First-principles data

[MACE-MPA-0 (machine-learned potential)] Fe₄MnCoPt₄Ni₂ (space group P4mm), superlattice, 2/2 stacking: E_form = -0.13 eV per atom
[hybrid DFT (HSE06)] NiRuAl₃ (space group Cmmm), superlattice, 1/1 stacking: E_form = -0.68 eV per atom
[MS2] cubic lanthanum aluminate (remark: doubtful: it includes the strain energy of another functional's geometry): E_form = -3.39 eV per atom; vs observed: La2Al2O6 (R-3c): formation enthalpy -3588 kJ/mol, or -3.7185 eV/atom (298 K)
[LAK] Ta₂GaC (space group R3m) (remark: doubtful: it includes the strain energy of another functional's geometry): E_form = -0.56 eV per atom
[SOGGA11] NiPdB (space group P4/mbm), superlattice, 1/1 stacking: E_form = -0.11 eV per atom
[MACE-MPA-0 (machine-learned potential)] HfFeIr2Co2Ga2 (space group P-4m2): E_form = -0.43 eV per atom
[r2SCAN+rVV10] TiCd (space group P4/nmm) (remark: doubtful: it includes the strain energy of another functional's geometry): E_form = -0.08 eV per atom
[DFT-PBEsol] Hf₃Ru₂Ir (space group P4/mmm): E_form = -0.79 eV per atom
[DFT-PBEsol] ScRuGa (space group Imma): E_form = -0.60 eV per atom
[hybrid DFT (HSE06)] Pd₃Cu₂Sb (space group Cmmm): E_form = -0.40 eV per atom
[SG4] MgAs₂ (space group I4₁22): E_form = -0.26 eV per atom
[WC] Ca₂CdZnS₄ (space group Pmm2) (remark: doubtful: it includes the strain energy of another functional's geometry): E_form = -1.26 eV per atom
[RPA@r2SCAN] Ni₂AlB₂ (space group Cmmm): E_form = -0.17 eV per atom
[PET-MAD-S 1.6 (machine-learned potential)] Ca₂MgBeSb₂H₂ (space group P3m1), superlattice, 1/1 stacking: E_form = -0.64 eV per atom
[DFT (r2SCAN)] inverse perovskite Sc₃InN: E_form = -1.29 eV per atom
[DFT-PBEsol] Ti₂ZnCdMg₄ (space group P4/mmm), superlattice, 2/2 stacking: E_form = 0.04 eV per atom